First-principles data

Compound; Space group; System; Method; Remark; Result
CrAu2Ni; I-4m2; uniaxial strain ∥ [110]: -3.6%, transverse dimensions constant; PBEsol+DMFT; -; "maximum dynamically screened moment of a d shell in the paramagnetic state 4.012 μB; instantaneous d-shell moment (maximum over sites) 4.150 μB"
CoAg2Cu2; I4/mmm; (001)-plane biaxial strain: +2%, cell clamped out of plane; PBEsol+DMFT; -; "maximum dynamically screened moment of a d shell in the paramagnetic state 1.462 μB; instantaneous d-shell moment (maximum over sites) 1.778 μB; m*/m_band 5.391"
In2PbFeCl6; R-3; -; PBEsol+DMFT; -; "maximum dynamically screened moment of a d shell in the paramagnetic state 3.857 μB; instantaneous d-shell moment (maximum over sites) 3.877 μB"
Mn2Te; Cmcm; -; PBEsol+DMFT; not the ground state; "maximum dynamically screened moment of a d shell in the paramagnetic state 3.086 μB; instantaneous d-shell moment (maximum over sites) 3.368 μB"